Calculations on AlPd5Mn (space group P4/mmm) with r2SCAN with spin–orbit coupling yield an orbital moments (spins along c, Mn) of 0.017 μB and an orbital moments (spins along a, Mn) of 0.016 μB.
With r2SCAN+rVV10 with HSE06 band edges, we obtain for Mn_{Ca} in Ca2SrP2 (space group P-3m1) (in the growth that favours it most) a formation energy with Fermi level at valence band top (charge +3) of 0.30 eV, a formation energy with Fermi level at valence band top (charge +2) of 0.23 eV, a formation energy with Fermi level at valence band top (charge +1) of 0.36 eV and a formation energy with Fermi level at valence band top (charge 0) of 0.68 eV.
With r2SCAN, we obtain for Ga6IrNi5 (space group C2/m) a field gradient Vzz (Ir) of 1.09 ×10²¹ V/m², a field gradient's asymmetry (Ir) of 0.34, a quadrupole coupling size (Ir) of 21.5 MHz and a highest NQR line (Ir) of 10.9 MHz.
Calculations on Au(001) on HfN(001) (rock salt structure) with r2SCAN+rVV10 (remark: the work of adhesion missed its lab check) yield a contact angle of 23 degrees.
Calculations on Al4IrNiCo2 (space group R-3m) with r2SCAN yield a field gradient Vzz (Ir) of 1.73 ×10²¹ V/m², a field gradient's asymmetry (Ir) of 0.25, a quadrupole coupling size (Ir) of 34.2 MHz and a highest NQR line (Ir) of 17.3 MHz.
With r2SCAN+rVV10, we obtain for C30H30HgN4 (space group P-1) a field gradient Vzz (Hg) of -116 ×10²¹ V/m², a field gradient's asymmetry (Hg) of 0.17, a quadrupole coupling size (Hg) of 1087 MHz and a highest NQR line (Hg) of 546 MHz.
Calculations on Cu2NiSe2 (space group Ibam) with r2SCAN with spin–orbit coupling yield a magnetic anisotropy constant of 0.33 MJ/m³ and a magnetic anisotropy energy of 0.16 meV per magnetic atom.
Calculations on SrIrPdIn2 (space group P4/nmm) with r2SCAN yield a quadrupole coupling size (Ir) of 164 MHz and a highest NQR line (Ir) of 82.1 MHz.
With r2SCAN with spin–orbit coupling, we obtain for InRuCoTa (space group F-43m) an orbital moments (spins along a, Ru) of 0.008 μB.
Calculations on FeCeBa2O6 (space group Fm-3m) with r2SCAN yield a Curie Weiss temperature of 283 K.
With r2SCAN, we obtain for AuScLa (space group P4/nmm) a field gradient Vzz (Au) of 11.9 ×10²¹ V/m², a field gradient's asymmetry (Au) of 0.00, a quadrupole coupling size (Au) of 157 MHz and a highest NQR line (Au) of 78.7 MHz.
Calculations on AuSn(10-11) on top of RuSi(100) with r2SCAN+rVV10 with HSE06 band edges (remark: this method failed a lab check: a barrier's change between two metals on one substrate) yield a hole barrier of 0.23 eV.